DFT results

With r2SCAN on HSE06 geometries, we obtain for the Beᵢ-Li_Ga complex in GaN (charge +1, spin 1/2, about Cs symmetry, nucleus: N with 4 Ga at 1.94 to 1.95 Å, 2.97 Å from the atom with the most spin, mean of 2 alike) (remark: in a test radical the isotropic part was over 25% off the all-electron value) an isotropic hyperfine parameter A_iso of ¹⁴N of 4.10 MHz and a dipolar hyperfine coupling T of ¹⁴N (A∥ = A_iso + 2T) of 3.18 MHz. Calculations on the O-site N dopant in amorphous InGaZnO (In/Ga/Zn = 1/2/1) (at an O site originally bonded to Ga at 1.82 Å, Ga at 1.87 Å, In at 2.08 Å) with HISS (remark: a learned potential made the glass; not checked against measurements, and a related check on crystals missed; one site in one model; includes a lasting rearrangement of the glass) yield a transition level (1+/1-) below Ec of 1.32 eV and a transition level (1+/1-) above Ev of 2.36 eV.